Calculated properties

| compound | symmetry | theory | mass per unit volume [g/cm3] | mean NN distance [Å] | a [Å] | unit-cell edge length b [Å] | c lattice constant [Å] | angle between the a and c axes of the conventional cell [degrees] |
|---|---|---|---|---|---|---|---|---|
| monoclinic Ir2PdZnB2 | Cc | GGA-PBE | 12.71 | 2.189 | 6.640 | 10.07 | 5.562 | 125.7 |